{"formula": "α-Al2O3", "sg": "R-3c", "case": "Mg on Al's site next to Y on Al's site, in its lowest form at each charge", "xc": "HSE06", "remark": "the supercell may bias an open shell's anisotropy; not checked against measurements", "hydrostatic strain-induced shift in formation energy for charge state q = +1 at ΔV/V = -1.5%, with EF at the valence band maximum [meV]": 461, "hydrostatic strain-induced shift in formation energy for charge state q = +1 at ΔV/V = +1.5%, with EF at the valence band maximum [meV]": -458, "formation enthalpy change of the defect in charge state +1 with -2% equibiaxial strain in the (001) plane, Fermi energy at the valence-band edge [meV]": 1215, "formation enthalpy change of the defect in charge state +1 with +2% equibiaxial strain in the (001) plane, Fermi energy at the valence-band edge [meV]": -1016, "strain-induced shift in formation energy for the lowest-energy defect orientation, uniaxial stress along [100], -1% strain, q = +1, EF = E_VBM [meV]": 180, "strain-induced shift in formation energy for the lowest-energy defect orientation, uniaxial stress along [100], +1% strain, q = +1, EF = E_VBM [meV]": -222}
{"formula": "exchange reaction ZrH2F2(g) + SiH4(g) → ZrH3F(g) + SiH3F(g)", "xc": "ωB97M-V//ωB97X-D3(BJ)", "Eckart-barrier tunneling enhancement factor at the highest saddle point at 100 °C": 1, "Eckart-barrier tunneling enhancement factor at the highest saddle point at 200 °C": 1, "Eckart-barrier tunneling enhancement factor at the highest saddle point at 300 °C": 1, "Eckart-barrier tunneling enhancement factor at the highest saddle point at 400 °C": 1}
{"formula": "a-In-Ga-O (cation ratio In:Ga = 1:1)", "case": "O atom (neighbours Ga at 1.90 Å (which has 4 O), Ga at 1.94 Å (4 O), Ga at 2.03 Å (6 O), In at 2.38 Å (6 O); 3.9 Å from the defect) at an O vacancy (charge +2; the missing O was bonded to 3 Ga; nearest metals Ga at 2.2 Å, Ga at 2.2 Å, Ga at 2.8 Å, Ga at 2.9 Å and Ga at 3.5 Å), 1 eV broadening, energies calibrated against the measured ZnO peak", "xc": "r2SCAN with a full core hole", "remark": "not checked against measurements; a learned potential made the glass", "σ_peak (O K-edge absorption, 1st of 2 peaks) [Mb]": 1.46, "O K-edge absorption cross section at the 2nd of 2 peaks [Mb]": 0.93}
{"formula": "scission of surface-bound Mo(CH2CHCHCH2)3 into surface-bound Mo(CH2CHCHCH2)2 and CH2CHCHCH2 on Mo(110) predosed with O to 11.4 atoms/nm²", "case": "slab cell with a surface area of 1.75 nm²", "xc": "harmonic transition-state theory on rev-vdW-DF2", "remark": "this method missed its lab check on clean surfaces' barriers; the layer has a lower arrangement that the search missed; the barrier may be far too high, as the path may not begin at the reactant's lowest pose; the layer rearranges into a higher form than its reference, and a lower one may exist; only an estimate, as no saddle converged; may be too fast, as any rise to the separated fragments isn't counted", "log10 of the rate constant of the forward reaction in s⁻¹ at 200 °C": -8.4, "log10 of the rate constant of the forward reaction in s⁻¹ at 300 °C": -4.5, "log10 of the rate constant of the forward reaction in s⁻¹ at 400 °C": -1.8}
{"formula": "(10-10) surface of LaCl3", "case": "reaction La* + 3 Cl* + 2 CH3OH(g) → La vacancy + LaCl(OCH3)2(g) + 2 HCl(g) at a top La atom (originally bonded to 8 Cl), 1.96 nm² slab cell", "xc": "RPBE//r2SCAN+rVV10", "remark": "r2SCAN+rVV10 missed its lab check on which materials etch", "ΔE_overall per atom removed [eV]": 3.19}
{"formula": "α-quartz SiO2(0001) with a geminal silanol density of 9.7 nm⁻²", "case": "etch step (*O)SiF3 + HCl(g) + NH3(g) → *OH + NH3(g) + SiClF3(g) (HCl breaking the last Si-O back bond, with NH3 as the proton's relay; once the site has reacted with 1 HF), A_cell = 1.44 nm²", "xc": "RPBE//r2SCAN+rVV10", "remark": "r2SCAN+rVV10 missed its lab check on barriers; a barrierless path may exist; a higher saddle may lie on the way; the saddle covers only a later part of the step; the saddle covers only part of the step", "ΔE‡_rev (adsorbed products → TS) [eV]": 1.30}
{"formula": "reaction Ru(CH2CHCHCH2)(PhEt)* → Ru(cyclo[C(CHCH3)CHCHCHCHCH])(CH2CHCHCH2)* + H* on Ru(0001) precovered with 1.3 PhEt per nm²", "case": "1.59 nm² cell, PhEt: ethylbenzene", "xc": "harmonic transition-state theory on optB88-vdW//rev-vdW-DF2", "remark": "the same calculation in rev-vdW-DF2 missed its lab check on clean surfaces' barriers; an adsorbate's ring lies on the surface, and has nearly left its metal; may be too fast, as any rise to the separated fragments isn't counted", "log10 of the rate constant of the forward reaction in s⁻¹ at 200 °C": 8.6, "log10 of the rate constant of the forward reaction in s⁻¹ at 300 °C": 9.3, "log10 of the rate constant of the forward reaction in s⁻¹ at 400 °C": 9.8}
{"formula": "bixbyite yttria", "case": "titanium substitutional on yttrium (Ti_Y), ground-state configuration in each charge state", "xc": "r2SCAN", "remark": "the supercell may bias an open shell's anisotropy; not checked against measurements", "lowest diagonal component of the elastic dipole tensor in its principal axes, for charge state -1 and a Fermi level at the valence band edge (positive if it swells the crystal) [eV]": -4.4, "intermediate principal value of the elastic dipole tensor (positive = expansive) for charge state -1, Fermi level at the VBM [eV]": -4.4, "maximum eigenvalue of the elastic dipole tensor Pij for q = -1 and EF = E_VBM (positive = expansive) [eV]": -2.9}
{"formula": "reaction Ir(C2H4)2(acac)* → Ir(C2H4)(acac)* + C2H4* on Ir(111) precovered with 7.4 Si per nm²", "case": "1.61 nm² cell, acac: acetylacetonate", "xc": "harmonic transition-state theory on RPBE//rev-vdW-DF2", "remark": "the surface itself rearranges; may be too fast, as any rise to the separated fragments isn't counted", "log10 of the rate constant of the forward reaction in s⁻¹ at 200 °C": 3.7, "log10 of the rate constant of the forward reaction in s⁻¹ at 300 °C": 5.4, "log10 of the rate constant of the forward reaction in s⁻¹ at 400 °C": 6.6, "log10 of the fraction of gas-phase collisions with the surface that lead to reaction at 300 °C": -4.3}
{"formula": "3C-silicon carbide", "case": "antisite silicon on the carbon sublattice (Si_C), 3C polytype, charge +1, spin 1/2, about Cs symmetry, nucleus: C with 4 Si at 1.85 to 1.91 Å, 3.15 Å from the atom with the most spin, mean of 2 alike", "xc": "r2SCAN on HSE06 geometries", "remark": "in a test radical the isotropic part was over 25% off the all-electron value", "¹³C Fermi contact term a [MHz]": 15.7, "anisotropic ¹³C HFC A_aniso (A∥ = A_iso + 2A_aniso) [MHz]": 7.45}
{"formula": "isolated slab with 5 metal-atom layers built from bulk P42/nmc Hf0.5Zr0.5O2 in the (101) orientation", "case": "planes indexed in a 3.6 × 3.6 × 5.2 Å lattice, alternating hafnium and zirconium planes, oxygen adatoms bound as peroxide at 4 per 45 Å² on each face", "xc": "PBEsol on r2SCAN+rVV10 geometries", "remark": "not checked against measurements; it may have no barrier to the lower form; only metastable", "surface energy γ (mean of both faces, relative to the crystal and free O2 at 0 K) [J m⁻²]": 1.76, "energy with respect to the bulk monoclinic (P21/c) phase and isolated O2 at 0 K [meV per cation]": 603.1, "vacuum-level difference ΔE_vac between the two sides (absolute value) [eV]": 0.06}
{"formula": "β-ZrF4(100) + 1 ZrF4 unit", "case": "reaction Zr* + 4 F* + 2 CO(g) → ZrF4(CO)2(g) at the added Zr atom (originally bonded to 6 F), 1.54 nm² slab cell", "xc": "RPBE//r2SCAN+rVV10", "remark": "not checked against measurements", "ΔE_overall per atom removed [eV]": -0.34}